DFT results

tetragonal ordered Sr0.5Ca0.5Te3 in P-4 / HSE06 / computed smallest direct gap 1.432 eV
orthorhombic C3 Ge1 Sn1 Ti3 in Amm2 / PBEsol / volume 15.8 Å³ per atom
CuAgCoBr4 in I-4, +3% uniaxial strain along [110], other dimensions held / r2SCAN+rVV10 / net magnetic moment 0.43 μB per atom
tetragonal Cu1 Mo1 Ti2 in P4/mmm / HSE06 / density of states within about 0.2 eV of the Fermi level 0.685 states/eV per atom / mean Fermi velocity 4.252 10⁵ m/s